Hf0.5Zr0.5O2 in the tetragonal P42/nmc structure with 3.12% N and 3.12% F on the anion sublattice, 0 GPa, Hf16Zr16O60N2F2 quasirandom supercell, single configuration by DFT-PBEsol (remark: the same calculation in r2SCAN+rVV10 missed its lab check; the tetragonal cell is distorted, and is tetragonal only on average) -> energy relative to the polar Pca21 phase 49.4 meV per formula unit
Mg/Ta-codoped Hf0.5Zr0.5O2 in the antipolar Pbca phase, 6.25 cation% Mg and 12.5 cation% Ta, 0 GPa, Hf13Zr13Ta4Mg2O64 quasirandom supercell, single configuration by r2SCAN+rVV10 (remark: not checked against measurements) -> energy relative to the polar Pca21 phase -11.4 meV per formula unit